Relaxed structures from a DFT study of a neutral O atom on As's site in clean GaAs(001)-β2(2×4)

They can include metastable forms and reference structures, such as a clean host or a free molecule. Learned potentials proposed many of the starting structures, and made any amorphous part.

A slab (As87Ga76H24O, net moment 1 μB), relaxed in r2SCAN+rVV10 with the first 56 atoms held:
188
Lattice="15.9741 0 0 0 15.9741 0 0 0 27.5" pbc="T T F"
H 0.833 0 6
H 3.16 0 6
H 7.154 0 6
H 8.82 0 6
H 11.147 0 6
H 15.141 0 6
H 3.16 3.994 6
H 4.827 3.994 6
H 7.154 3.994 6
H 11.147 3.994 6
H 12.814 3.994 6
H 15.141 3.994 6
H 0.833 7.987 6
H 3.16 7.987 6
H 7.154 7.987 6
H 8.82 7.987 6
H 11.147 7.987 6
H 15.141 7.987 6
H 3.16 11.981 6
H 4.827 11.981 6
H 7.154 11.981 6
H 11.147 11.981 6
H 12.814 11.981 6
H 15.141 11.981 6
As 1.997 0 6.994
As 5.99 0 6.994
As 9.984 0 6.994
As 13.977 0 6.994
As 1.997 3.994 6.994
As 5.99 3.994 6.994
As 9.984 3.994 6.994
As 13.977 3.994 6.994
As 1.997 7.987 6.994
As 5.99 7.987 6.994
As 9.984 7.987 6.994
As 13.977 7.987 6.994
As 1.997 11.981 6.994
As 5.99 11.981 6.994
As 9.984 11.981 6.994
As 13.977 11.981 6.994
Ga 1.997 1.997 8.406
Ga 5.99 1.997 8.406
Ga 9.984 1.997 8.406
Ga 13.977 1.997 8.406
Ga 1.997 5.99 8.406
Ga 5.99 5.99 8.406
Ga 9.984 5.99 8.406
Ga 13.977 5.99 8.406
Ga 1.997 9.984 8.406
Ga 5.99 9.984 8.406
Ga 9.984 9.984 8.406
Ga 13.977 9.984 8.406
Ga 1.997 13.977 8.406
Ga 5.99 13.977 8.406
Ga 9.984 13.977 8.406
Ga 13.977 13.977 8.406
As 12.003 1.936 9.809
As 0.019 2.028 9.817
As 4.007 1.966 9.824
As 8.009 2.015 9.815
As 0.016 5.971 9.807
As 4.02 6.043 9.805
As 8.028 5.99 9.827
As 11.984 6.03 9.807
As 0.015 10.023 9.818
As 4.012 9.961 9.826
As 8.003 13.94 9.8
As 0.019 13.959 9.807
As 4.014 14.029 9.803
As 11.999 14.014 9.805
As 11.96 9.889 9.865
As 8.061 9.952 9.885
Ga 12.039 3.985 11.137
Ga 0.047 0.001 11.213
Ga 0.098 4.006 11.232
Ga 4.04 4.019 11.177
Ga 8.097 4.004 11.211
Ga 15.966 7.994 11.207
Ga 0.096 12 11.239
Ga 4.039 12.012 11.184
Ga 8.11 11.986 11.236
Ga 12.027 11.976 11.16
Ga 8.042 15.955 11.202
Ga 4.157 7.991 11.265
Ga 4.088 15.971 11.271
Ga 12.09 15.96 11.278
Ga 8.347 7.922 11.353
Ga 11.828 7.903 11.377
O 10.091 7.571 12.329
As 10.044 0 12.632
As 2.076 4.045 12.627
As 6.059 4.02 12.567
As 14.034 4.031 12.563
As 10.09 4.061 12.579
As 2.062 7.977 12.616
As 2.073 12.032 12.635
As 6.059 11.995 12.574
As 10.092 12.047 12.63
As 14.031 12.013 12.573
As 2.056 15.955 12.642
As 6.081 0.012 12.664
As 6.203 8.007 12.658
As 13.955 7.985 12.672
As 14.07 15.968 12.689
Ga 10.123 6.19 13.796
Ga 10.003 10.001 13.933
Ga 2.095 2.03 13.973
Ga 6.06 2.055 14.01
Ga 10.027 2.061 13.956
Ga 14.05 2.068 13.996
Ga 6.068 5.99 14.015
Ga 2.093 10.011 13.973
Ga 6.073 10.034 14.028
Ga 14.03 10.045 14.002
Ga 6.064 13.956 14.022
Ga 2.005 6.004 14.097
Ga 14.048 5.969 14.063
Ga 14.049 13.94 14.082
Ga 1.998 13.978 14.125
Ga 10.127 13.996 14.123
As 0.115 2.073 15.346
As 12.001 2.065 15.329
As 8.136 6.032 15.311
As 0.107 10.05 15.34
As 11.981 10.052 15.329
As 4.067 2.069 15.412
As 8.063 2.097 15.395
As 4.065 5.969 15.419
As 4.066 10.055 15.414
As 8.065 10.095 15.42
As 4.064 13.945 15.437
As 8.064 13.951 15.435
As 12.052 6.053 15.456
As 0.005 5.987 15.565
As 12.125 13.984 15.594
As 15.971 13.968 15.599
Ga 4.05 0.027 16.722
Ga 8.077 0.046 16.704
Ga 4.054 8.014 16.723
Ga 8.084 8.032 16.688
Ga 12.293 0.167 16.809
Ga 15.794 0.16 16.809
Ga 12.29 8.134 16.771
Ga 15.804 8.13 16.794
Ga 15.892 3.914 16.94
Ga 4.122 4.021 16.917
Ga 12.172 3.954 16.867
Ga 8.062 4.074 16.858
Ga 4.118 11.998 16.941
Ga 12.194 11.887 16.952
Ga 15.886 11.874 16.961
Ga 8.011 12.023 16.959
As 6.07 0.037 18.045
As 6.078 8.02 18.037
As 1.959 0.044 18.071
As 10.158 0.053 18.06
As 1.962 8.028 18.069
As 10.164 8.041 18.051
As 10.058 4.036 18.34
As 14.04 0.799 18.408
As 14.014 3.33 18.415
As 2.081 4.015 18.356
As 6.098 4.042 18.418
As 14.039 8.696 18.394
As 2.077 11.994 18.381
As 10.053 12.009 18.388
As 14.037 11.22 18.459
As 6.06 12.01 18.496
Ga 2.682 1.894 19.429
Ga 9.454 1.909 19.416
Ga 2.667 6.156 19.408
Ga 9.472 6.173 19.399
Ga 2.685 9.866 19.446
Ga 9.455 9.873 19.442
Ga 2.666 14.151 19.42
Ga 9.472 14.163 19.424
Ga 6.084 1.838 19.678
Ga 6.079 6.228 19.68
Ga 6.077 9.791 19.711
Ga 6.072 14.231 19.707
As 4.145 1.305 21.21
As 8.011 1.307 21.213
As 4.134 6.736 21.196
As 8.02 6.744 21.201
As 4.14 9.243 21.225
As 8.012 9.251 21.231
As 4.126 14.77 21.208
As 8.018 14.772 21.214

A slab (As87Ga76H24O, net moment 1 μB), relaxed in r2SCAN+rVV10 with the first 56 atoms held:
188
Lattice="15.9741 0 0 0 15.9741 0 0 0 27.5" pbc="T T F"
H 0.833 0 6
H 3.16 0 6
H 7.154 0 6
H 8.82 0 6
H 11.147 0 6
H 15.141 0 6
H 3.16 3.994 6
H 4.827 3.994 6
H 7.154 3.994 6
H 11.147 3.994 6
H 12.814 3.994 6
H 15.141 3.994 6
H 0.833 7.987 6
H 3.16 7.987 6
H 7.154 7.987 6
H 8.82 7.987 6
H 11.147 7.987 6
H 15.141 7.987 6
H 3.16 11.981 6
H 4.827 11.981 6
H 7.154 11.981 6
H 11.147 11.981 6
H 12.814 11.981 6
H 15.141 11.981 6
As 1.997 0 6.994
As 5.99 0 6.994
As 9.984 0 6.994
As 13.977 0 6.994
As 1.997 3.994 6.994
As 5.99 3.994 6.994
As 9.984 3.994 6.994
As 13.977 3.994 6.994
As 1.997 7.987 6.994
As 5.99 7.987 6.994
As 9.984 7.987 6.994
As 13.977 7.987 6.994
As 1.997 11.981 6.994
As 5.99 11.981 6.994
As 9.984 11.981 6.994
As 13.977 11.981 6.994
Ga 1.997 1.997 8.406
Ga 5.99 1.997 8.406
Ga 9.984 1.997 8.406
Ga 13.977 1.997 8.406
Ga 1.997 5.99 8.406
Ga 5.99 5.99 8.406
Ga 9.984 5.99 8.406
Ga 13.977 5.99 8.406
Ga 1.997 9.984 8.406
Ga 5.99 9.984 8.406
Ga 9.984 9.984 8.406
Ga 13.977 9.984 8.406
Ga 1.997 13.977 8.406
Ga 5.99 13.977 8.406
Ga 9.984 13.977 8.406
Ga 13.977 13.977 8.406
As 12.002 1.949 9.817
As 0.02 2.017 9.814
As 4.011 1.969 9.819
As 0.02 5.968 9.803
As 4.018 6.02 9.798
As 12 6.041 9.806
As 4.016 9.94 9.83
As 12.005 9.939 9.819
As 0.023 10.007 9.818
As 8.02 10.007 9.823
As 8.01 13.95 9.802
As 0.023 13.951 9.807
As 4.023 14.024 9.809
As 12.004 14.024 9.807
As 7.985 2.077 9.884
As 7.975 5.902 9.863
Ga 0.091 3.999 11.218
Ga 4.084 4.009 11.2
Ga 12.023 4.001 11.153
Ga 0.067 7.979 11.214
Ga 8.069 7.957 11.187
Ga 0.118 11.986 11.231
Ga 4.061 11.996 11.173
Ga 8.128 11.993 11.238
Ga 12.057 11.988 11.163
Ga 0.067 15.967 11.213
Ga 8.068 15.971 11.188
Ga 4.119 0.006 11.26
Ga 4.117 7.954 11.26
Ga 12.107 7.981 11.282
Ga 12.108 15.967 11.281
Ga 7.971 4.005 11.474
As 6.122 0.118 12.65
As 2.076 4.029 12.602
As 14.032 4.012 12.569
As 2.084 7.947 12.633
As 6.121 7.861 12.649
As 10.071 7.943 12.643
As 2.097 12.015 12.625
As 6.084 11.981 12.567
As 10.119 12.012 12.632
As 14.059 11.999 12.575
As 2.085 15.949 12.631
As 10.071 15.947 12.641
As 10.105 4.027 12.655
As 14.092 7.967 12.691
As 14.093 15.956 12.69
O 6.579 3.994 12.905
Ga 6.224 2.301 13.883
Ga 6.225 5.684 13.882
Ga 2.138 2.029 13.954
Ga 10.104 2.011 13.995
Ga 14.094 2.049 14.004
Ga 2.124 9.994 13.962
Ga 6.106 9.961 13.992
Ga 10.071 9.99 13.972
Ga 14.079 10.032 14.007
Ga 6.107 13.995 13.991
Ga 14.094 5.934 14.078
Ga 2.045 5.956 14.096
Ga 10.197 5.968 14.137
Ga 14.082 13.926 14.081
Ga 2.033 13.967 14.101
Ga 10.165 13.964 14.111
As 0.167 2.051 15.343
As 4.188 2.127 15.294
As 4.182 5.857 15.31
As 0.15 10.033 15.344
As 12.074 2.028 15.375
As 8.123 2.083 15.409
As 8.126 5.898 15.425
As 4.112 10.022 15.38
As 8.094 10.033 15.4
As 12.045 10.013 15.36
As 4.112 13.935 15.395
As 8.098 13.923 15.416
As 0.054 5.95 15.581
As 12.188 5.958 15.611
As 0.041 13.944 15.581
As 12.16 13.946 15.595
Ga 4.163 0.056 16.614
Ga 4.159 7.935 16.615
Ga 8.112 0.012 16.69
Ga 8.111 7.977 16.69
Ga 12.355 0.111 16.83
Ga 15.859 0.127 16.793
Ga 12.352 8.107 16.828
Ga 15.855 8.107 16.794
Ga 4.173 3.989 16.903
Ga 4.166 11.975 16.896
Ga 8.042 11.974 16.92
Ga 12.272 3.865 16.977
Ga 15.94 3.871 16.958
Ga 8.092 3.987 16.964
Ga 12.253 11.853 16.957
Ga 15.931 11.861 16.952
As 2.07 0.045 17.973
As 6.113 0.015 18.032
As 2.065 7.973 17.974
As 6.11 7.975 18.031
As 10.196 0.021 18.056
As 10.195 7.992 18.055
As 2.14 3.981 18.342
As 2.13 11.968 18.335
As 14.123 0.7 18.427
As 10.118 3.979 18.41
As 14.116 8.7 18.425
As 10.082 11.966 18.36
As 14.115 3.227 18.489
As 6.112 3.982 18.467
As 14.096 11.226 18.475
As 6.096 11.97 18.458
Ga 2.724 14.136 19.344
Ga 2.739 1.856 19.408
Ga 2.717 6.13 19.379
Ga 9.507 6.133 19.426
Ga 2.742 9.823 19.374
Ga 9.47 9.838 19.424
Ga 9.49 14.117 19.396
Ga 9.489 1.849 19.455
Ga 6.103 1.782 19.707
Ga 6.102 6.19 19.689
Ga 6.087 9.76 19.689
Ga 6.087 14.185 19.672
As 4.159 1.237 21.215
As 8.03 1.231 21.232
As 4.15 6.72 21.19
As 8.037 6.724 21.208
As 4.146 9.225 21.203
As 8.021 9.231 21.214
As 4.138 14.706 21.178
As 8.029 14.698 21.191

A slab (As87Ga76H24O, net moment 1 μB), relaxed in r2SCAN+rVV10 with the first 56 atoms held:
188
Lattice="15.9741 0 0 0 15.9741 0 0 0 27.5" pbc="T T F"
H 0.833 0 6
H 3.16 0 6
H 7.154 0 6
H 8.82 0 6
H 11.147 0 6
H 15.141 0 6
H 3.16 3.994 6
H 4.827 3.994 6
H 7.154 3.994 6
H 11.147 3.994 6
H 12.814 3.994 6
H 15.141 3.994 6
H 0.833 7.987 6
H 3.16 7.987 6
H 7.154 7.987 6
H 8.82 7.987 6
H 11.147 7.987 6
H 15.141 7.987 6
H 3.16 11.981 6
H 4.827 11.981 6
H 7.154 11.981 6
H 11.147 11.981 6
H 12.814 11.981 6
H 15.141 11.981 6
As 1.997 0 6.994
As 5.99 0 6.994
As 9.984 0 6.994
As 13.977 0 6.994
As 1.997 3.994 6.994
As 5.99 3.994 6.994
As 9.984 3.994 6.994
As 13.977 3.994 6.994
As 1.997 7.987 6.994
As 5.99 7.987 6.994
As 9.984 7.987 6.994
As 13.977 7.987 6.994
As 1.997 11.981 6.994
As 5.99 11.981 6.994
As 9.984 11.981 6.994
As 13.977 11.981 6.994
Ga 1.997 1.997 8.406
Ga 5.99 1.997 8.406
Ga 9.984 1.997 8.406
Ga 13.977 1.997 8.406
Ga 1.997 5.99 8.406
Ga 5.99 5.99 8.406
Ga 9.984 5.99 8.406
Ga 13.977 5.99 8.406
Ga 1.997 9.984 8.406
Ga 5.99 9.984 8.406
Ga 9.984 9.984 8.406
Ga 13.977 9.984 8.406
Ga 1.997 13.977 8.406
Ga 5.99 13.977 8.406
Ga 9.984 13.977 8.406
Ga 13.977 13.977 8.406
As 0.023 2.032 9.819
As 4.026 1.958 9.834
As 7.995 2.021 9.829
As 11.997 1.965 9.819
As 0.024 5.982 9.808
As 11.995 6.055 9.806
As 4.007 9.93 9.821
As 0.019 10.019 9.817
As 8.014 10.005 9.822
As 12.001 9.952 9.817
As 8.006 13.937 9.795
As 0.019 13.963 9.806
As 4.012 14.007 9.795
As 11.999 14.036 9.805
As 7.96 5.914 9.852
As 4.063 5.964 9.866
Ga 0.051 0.004 11.215
Ga 0.159 4.018 11.226
Ga 11.975 4.021 11.161
Ga 0.054 7.997 11.219
Ga 8.037 7.966 11.205
Ga 0.1 11.999 11.232
Ga 4.033 11.988 11.171
Ga 8.107 11.991 11.24
Ga 12.039 12.002 11.163
Ga 4.092 15.949 11.249
Ga 8.047 15.949 11.184
Ga 12.088 0.007 11.279
Ga 4.311 3.928 11.291
Ga 7.817 3.941 11.343
Ga 4.107 7.96 11.269
Ga 12.088 7.999 11.283
O 6.051 3.595 12.245
As 14.039 4.038 12.549
As 6.085 0.056 12.629
As 2.189 4.047 12.615
As 9.968 4.05 12.61
As 2.068 7.969 12.637
As 10.045 7.97 12.639
As 2.075 12.031 12.628
As 6.054 12.02 12.559
As 10.097 12.032 12.629
As 14.04 12.02 12.574
As 2.064 15.964 12.634
As 10.044 15.965 12.634
As 14.071 0.002 12.687
As 6.087 8.013 12.672
As 14.073 7.989 12.689
Ga 6.063 2.266 13.721
Ga 2.094 2.046 13.966
Ga 10.034 2.049 13.963
Ga 14.051 2.079 13.989
Ga 6.085 5.944 13.986
Ga 2.098 10.016 13.973
Ga 10.037 10.018 13.974
Ga 6.068 10.062 14.022
Ga 14.053 10.054 14.008
Ga 6.066 13.994 13.999
Ga 2.023 5.988 14.113
Ga 10.117 5.988 14.113
Ga 14.056 5.954 14.072
Ga 14.053 13.948 14.08
Ga 2.004 13.986 14.107
Ga 10.129 13.987 14.107
As 0.115 2.082 15.338
As 12.013 2.068 15.338
As 4.137 2.163 15.29
As 7.994 2.175 15.29
As 4.087 5.99 15.419
As 8.066 5.99 15.435
As 12.013 10.044 15.353
As 0.121 10.06 15.35
As 4.07 10.082 15.413
As 8.066 10.095 15.414
As 4.075 13.971 15.411
As 8.059 13.964 15.411
As 0.014 5.976 15.575
As 12.126 5.982 15.576
As 0.009 13.967 15.585
As 12.125 13.973 15.586
Ga 4.113 0.1 16.62
Ga 8.022 0.103 16.609
Ga 4.065 8.042 16.721
Ga 8.082 8.051 16.722
Ga 12.295 0.154 16.799
Ga 15.813 0.156 16.789
Ga 12.303 8.128 16.808
Ga 15.813 8.132 16.795
Ga 12.217 3.899 16.948
Ga 4.131 4.041 16.901
Ga 8.011 4.041 16.912
Ga 4.122 12.027 16.928
Ga 8.016 12.03 16.938
Ga 15.895 3.902 16.957
Ga 12.215 11.883 16.956
Ga 15.896 11.886 16.963
As 2.02 0.091 17.98
As 6.07 0.067 18.02
As 10.11 0.092 17.978
As 1.969 8.048 18.066
As 6.073 8.041 18.056
As 10.173 8.052 18.076
As 2.095 4.025 18.345
As 14.057 0.733 18.404
As 10.048 4.026 18.351
As 14.062 8.712 18.411
As 2.084 12.017 18.367
As 10.057 12.019 18.371
As 14.053 3.26 18.469
As 6.068 4.035 18.459
As 14.054 11.239 18.474
As 6.067 12.016 18.474
Ga 2.698 1.904 19.41
Ga 9.439 1.905 19.412
Ga 2.673 6.173 19.401
Ga 9.466 6.174 19.406
Ga 2.685 14.191 19.355
Ga 9.45 14.192 19.356
Ga 2.673 9.889 19.451
Ga 9.467 9.893 19.458
Ga 6.069 1.835 19.694
Ga 6.07 6.242 19.693
Ga 6.068 9.812 19.723
Ga 6.069 14.24 19.667
As 4.131 1.292 21.208
As 8.006 1.292 21.211
As 4.122 6.759 21.203
As 8.015 6.76 21.207
As 4.127 9.267 21.234
As 8.008 9.269 21.236
As 4.121 14.762 21.173
As 8.016 14.762 21.175

A slab (As87Ga76H24O, net moment 1 μB), relaxed in r2SCAN+rVV10 with the first 56 atoms held:
188
Lattice="15.9741 0 0 0 15.9741 0 0 0 27.5" pbc="T T F"
H 0.833 0 6
H 3.16 0 6
H 7.154 0 6
H 8.82 0 6
H 11.147 0 6
H 15.141 0 6
H 3.16 3.994 6
H 4.827 3.994 6
H 7.154 3.994 6
H 11.147 3.994 6
H 12.814 3.994 6
H 15.141 3.994 6
H 0.833 7.987 6
H 3.16 7.987 6
H 7.154 7.987 6
H 8.82 7.987 6
H 11.147 7.987 6
H 15.141 7.987 6
H 3.16 11.981 6
H 4.827 11.981 6
H 7.154 11.981 6
H 11.147 11.981 6
H 12.814 11.981 6
H 15.141 11.981 6
As 1.997 0 6.994
As 5.99 0 6.994
As 9.984 0 6.994
As 13.977 0 6.994
As 1.997 3.994 6.994
As 5.99 3.994 6.994
As 9.984 3.994 6.994
As 13.977 3.994 6.994
As 1.997 7.987 6.994
As 5.99 7.987 6.994
As 9.984 7.987 6.994
As 13.977 7.987 6.994
As 1.997 11.981 6.994
As 5.99 11.981 6.994
As 9.984 11.981 6.994
As 13.977 11.981 6.994
Ga 1.997 1.997 8.406
Ga 5.99 1.997 8.406
Ga 9.984 1.997 8.406
Ga 13.977 1.997 8.406
Ga 1.997 5.99 8.406
Ga 5.99 5.99 8.406
Ga 9.984 5.99 8.406
Ga 13.977 5.99 8.406
Ga 1.997 9.984 8.406
Ga 5.99 9.984 8.406
Ga 9.984 9.984 8.406
Ga 13.977 9.984 8.406
Ga 1.997 13.977 8.406
Ga 5.99 13.977 8.406
Ga 9.984 13.977 8.406
Ga 13.977 13.977 8.406
As 0.014 2.037 9.82
As 4.013 1.971 9.826
As 8.021 2.005 9.815
As 11.987 1.952 9.821
As 0.016 5.987 9.807
As 4.02 6.05 9.805
As 12.002 9.933 9.815
As 0.02 10.021 9.817
As 4.008 9.955 9.823
As 8.014 9.999 9.822
As 8.003 13.934 9.797
As 0.02 13.966 9.807
As 4.015 14.032 9.802
As 12.002 14.016 9.799
As 8.051 5.91 9.859
As 11.96 5.993 9.858
Ga 0.047 0.01 11.215
Ga 0.036 4.024 11.233
Ga 4.089 4.029 11.176
Ga 0.047 8.001 11.221
Ga 8.071 7.965 11.214
Ga 0.104 12.002 11.231
Ga 4.04 12.01 11.175
Ga 8.104 11.986 11.24
Ga 12.044 11.986 11.159
Ga 8.05 15.944 11.188
Ga 4.096 0 11.27
Ga 8.341 3.913 11.297
Ga 11.772 3.935 11.266
Ga 4.1 7.992 11.276
Ga 12.08 7.979 11.282
Ga 12.091 15.962 11.259
O 10.054 3.58 12.224
As 10.051 0.032 12.607
As 6.17 4.015 12.557
As 2.07 4.058 12.607
As 13.918 4.05 12.571
As 2.064 7.979 12.641
As 2.08 12.036 12.629
As 6.057 11.999 12.571
As 14.044 12.021 12.571
As 10.1 12.053 12.619
As 2.061 15.967 12.636
As 6.091 0.022 12.659
As 14.067 0.016 12.684
As 6.097 8.003 12.663
As 10.058 7.98 12.654
As 14.068 7.993 12.692
Ga 10.043 2.25 13.685
Ga 2.101 2.049 13.959
Ga 6.068 2.069 14.011
Ga 14.052 2.094 13.997
Ga 6.101 5.972 14.019
Ga 2.105 10.024 13.98
Ga 6.076 10.039 14.021
Ga 10.052 10.041 13.981
Ga 14.06 10.061 14.01
Ga 6.068 13.967 14.013
Ga 2.015 5.996 14.111
Ga 10.202 5.956 14.096
Ga 14.046 5.971 14.095
Ga 2.009 13.988 14.111
Ga 10.127 14.018 14.09
Ga 14.055 13.958 14.066
As 11.948 2.185 15.233
As 0.124 2.093 15.334
As 8.131 2.175 15.293
As 4.071 2.085 15.403
As 4.087 5.961 15.416
As 8.108 5.977 15.41
As 0.128 10.072 15.357
As 4.08 10.062 15.416
As 8.078 10.091 15.411
As 12.028 10.075 15.367
As 4.071 13.956 15.429
As 8.074 13.966 15.413
As 0.017 5.995 15.583
As 12.155 6.052 15.632
As 0.009 13.978 15.576
As 12.119 14.005 15.558
Ga 8.118 0.104 16.617
Ga 4.056 0.042 16.712
Ga 12.233 0.227 16.689
Ga 4.075 8.013 16.714
Ga 8.112 8.037 16.704
Ga 15.8 0.165 16.775
Ga 15.816 8.153 16.813
Ga 12.221 3.946 16.929
Ga 4.128 4.024 16.927
Ga 8.032 4.047 16.908
Ga 12.336 8.188 16.859
Ga 4.134 12.008 16.93
Ga 8.034 12.028 16.932
Ga 15.897 3.916 16.95
Ga 12.23 11.925 16.957
Ga 15.911 11.906 16.963
As 6.108 0.085 17.988
As 10.156 0.088 18.022
As 6.092 8.031 18.041
As 1.959 0.056 18.061
As 1.985 8.031 18.062
As 10.181 8.06 18.08
As 13.989 0.758 18.316
As 14.04 3.274 18.439
As 2.087 4.019 18.366
As 10.064 4.041 18.357
As 2.099 12.004 18.372
As 10.071 12.021 18.371
As 6.086 4.03 18.455
As 14.094 8.781 18.453
As 14.074 11.305 18.484
As 6.087 12.018 18.467
Ga 2.696 1.894 19.428
Ga 9.463 1.919 19.42
Ga 2.68 6.163 19.413
Ga 9.482 6.182 19.415
Ga 2.698 9.873 19.438
Ga 2.687 14.161 19.396
Ga 9.49 14.183 19.379
Ga 9.462 9.899 19.455
Ga 6.119 14.255 19.64
Ga 6.095 1.83 19.687
Ga 6.09 6.239 19.687
Ga 6.085 9.808 19.708
As 4.162 1.288 21.202
As 8.029 1.297 21.213
As 4.143 6.753 21.202
As 8.026 6.766 21.211
As 4.147 9.26 21.225
As 8.013 9.274 21.239
As 4.178 14.758 21.159
As 8.045 14.766 21.181

A slab (As87Ga76H24O, net moment 1 μB), relaxed in r2SCAN+rVV10 with the first 56 atoms held:
188
Lattice="15.9741 0 0 0 15.9741 0 0 0 27.5" pbc="T T F"
H 0.833 0 6
H 3.16 0 6
H 7.154 0 6
H 8.82 0 6
H 11.147 0 6
H 15.141 0 6
H 3.16 3.994 6
H 4.827 3.994 6
H 7.154 3.994 6
H 11.147 3.994 6
H 12.814 3.994 6
H 15.141 3.994 6
H 0.833 7.987 6
H 3.16 7.987 6
H 7.154 7.987 6
H 8.82 7.987 6
H 11.147 7.987 6
H 15.141 7.987 6
H 3.16 11.981 6
H 4.827 11.981 6
H 7.154 11.981 6
H 11.147 11.981 6
H 12.814 11.981 6
H 15.141 11.981 6
As 1.997 0 6.994
As 5.99 0 6.994
As 9.984 0 6.994
As 13.977 0 6.994
As 1.997 3.994 6.994
As 5.99 3.994 6.994
As 9.984 3.994 6.994
As 13.977 3.994 6.994
As 1.997 7.987 6.994
As 5.99 7.987 6.994
As 9.984 7.987 6.994
As 13.977 7.987 6.994
As 1.997 11.981 6.994
As 5.99 11.981 6.994
As 9.984 11.981 6.994
As 13.977 11.981 6.994
Ga 1.997 1.997 8.406
Ga 5.99 1.997 8.406
Ga 9.984 1.997 8.406
Ga 13.977 1.997 8.406
Ga 1.997 5.99 8.406
Ga 5.99 5.99 8.406
Ga 9.984 5.99 8.406
Ga 13.977 5.99 8.406
Ga 1.997 9.984 8.406
Ga 5.99 9.984 8.406
Ga 9.984 9.984 8.406
Ga 13.977 9.984 8.406
Ga 1.997 13.977 8.406
Ga 5.99 13.977 8.406
Ga 9.984 13.977 8.406
Ga 13.977 13.977 8.406
As 4.012 1.944 9.825
As 0.016 2.008 9.816
As 8.03 5.912 9.833
As 0.016 5.962 9.804
As 4.02 6.023 9.805
As 11.987 6.046 9.808
As 4.007 9.934 9.822
As 0.02 10.002 9.815
As 8.008 10.01 9.813
As 12.003 9.957 9.808
As 0.019 13.946 9.805
As 8 13.944 9.796
As 4.014 14.013 9.802
As 11.999 14.04 9.802
As 11.965 2.015 9.869
As 8.055 2.062 9.873
Ga 0.055 3.99 11.222
Ga 4.096 3.995 11.173
Ga 0.048 7.976 11.212
Ga 8.043 7.96 11.168
Ga 0.099 11.979 11.229
Ga 4.034 11.986 11.173
Ga 8.092 11.989 11.235
Ga 12.038 12 11.157
Ga 0.042 15.956 11.217
Ga 8.055 15.956 11.194
Ga 12.076 0.012 11.271
Ga 11.809 4.088 11.281
Ga 4.095 7.964 11.271
Ga 12.093 7.999 11.253
Ga 4.092 15.948 11.276
Ga 8.4 4.02 11.386
O 10.149 4.386 12.355
As 2.077 4.01 12.602
As 6.169 3.972 12.559
As 13.948 4.007 12.559
As 2.06 7.941 12.634
As 10.044 7.922 12.584
As 2.073 12.002 12.628
As 6.048 11.965 12.57
As 10.088 11.981 12.612
As 14.038 11.991 12.568
As 2.053 15.926 12.64
As 10.042 15.913 12.63
As 6.091 7.96 12.655
As 14.068 7.957 12.678
As 14.06 15.948 12.684
As 6.088 15.959 12.661
Ga 9.954 2.074 13.84
Ga 10.134 5.772 13.804
Ga 2.082 2.004 13.964
Ga 6.057 2.019 14.02
Ga 14.019 2.042 13.995
Ga 6.068 5.918 14.008
Ga 2.097 9.983 13.972
Ga 6.064 9.993 14.009
Ga 10.027 9.954 13.951
Ga 14.05 10.019 13.995
Ga 6.059 13.926 14.015
Ga 2.007 5.948 14.095
Ga 14.059 5.917 14.063
Ga 1.995 13.944 14.119
Ga 10.125 13.924 14.106
Ga 14.048 13.915 14.073
As 0.098 2.04 15.33
As 11.935 2.038 15.269
As 8.136 5.828 15.307
As 0.117 10.017 15.343
As 12.001 9.999 15.325
As 4.053 2.029 15.405
As 8.057 2.022 15.4
As 4.067 5.909 15.416
As 4.07 10.011 15.411
As 8.066 10.002 15.396
As 4.06 13.904 15.43
As 8.064 13.877 15.419
As 12.058 5.887 15.452
As 0.011 5.932 15.566
As 12.119 13.917 15.576
As 15.968 13.921 15.592
Ga 8.127 7.902 16.621
Ga 12.255 0.118 16.749
Ga 4.063 7.959 16.709
Ga 12.262 8.036 16.719
Ga 8.08 15.937 16.698
Ga 4.041 15.959 16.717
Ga 15.789 0.115 16.783
Ga 15.811 8.079 16.777
Ga 12.192 3.849 16.885
Ga 15.884 3.858 16.947
Ga 4.112 3.965 16.925
Ga 8.018 3.954 16.906
Ga 12.206 11.82 16.947
Ga 8.018 11.936 16.927
Ga 4.117 11.952 16.928
Ga 15.882 11.828 16.967
As 6.112 7.921 17.988
As 10.166 7.95 18.029
As 6.064 15.948 18.035
As 1.947 -0.001 18.064
As 1.968 7.977 18.056
As 10.156 15.958 18.054
As 10.055 3.948 18.343
As 14.01 0.718 18.358
As 14.015 3.239 18.428
As 2.072 3.96 18.365
As 14.021 8.612 18.353
As 2.078 11.945 18.37
As 10.055 11.935 18.363
As 6.072 3.955 18.451
As 14.035 11.141 18.46
As 6.072 11.938 18.464
Ga 2.68 1.835 19.437
Ga 9.449 1.83 19.424
Ga 2.67 6.106 19.399
Ga 9.476 6.087 19.391
Ga 2.7 9.816 19.426
Ga 9.466 9.795 19.411
Ga 2.657 14.1 19.404
Ga 9.472 14.084 19.407
Ga 6.075 1.751 19.695
Ga 6.086 6.159 19.671
Ga 6.111 9.709 19.656
Ga 6.07 14.156 19.686
As 4.136 1.221 21.217
As 8.009 1.216 21.218
As 4.145 6.686 21.179
As 8.029 6.679 21.189
As 4.179 9.19 21.184
As 8.029 9.185 21.205
As 4.121 14.687 21.193
As 8.015 14.682 21.198
